Simulation summary

Within DFT-PBE, RuRhCo2 [No. 12] (+2% biaxial strain in the (100) plane) is found to have a lattice parameter a of 8.435 Å, a b-axis lattice constant of 2.676 Å, a unit cell dimension c of 4.652 Å, a mass density of 10.35 g/cm^3, a mean nearest-neighbour (NN) spacing of 2.576 Å and a distance from rhodium to the closest atom in its first coordination shell of 2.604 Å. Within DFT-PBEsol, a sheet of MoReSe4 (+1% biaxial strain in its plane) is found to have an electronic density of states near the Fermi level (within about 0.2 eV) of 0.455 states/eV per atom, an elastic strain energy of 1.938 meV per atom and a mean normal membrane stress (tension positive) of 1.093 N/m.